Computed values

Formula, Space group, Case, Method, Nitrogen vacancy energy E_vac with the random-phase approximation (RPA) correction [eV]
monoclinic N5 Sc6, C2/m, Vac_N⁰, r²SCAN with the RPA's correction, 4.53
cubic ZrN, -, Vac_N⁰, r²SCAN with the RPA's correction, 3.55
trigonal N3 Sc2 Zr1, P3̄m1, Vac_N⁰, r²SCAN with the RPA's correction, 4.11
cubic B3 Li1 N6 Sr4, Im3̄m, Vac_N⁰, r²SCAN with the RPA's correction, 3.65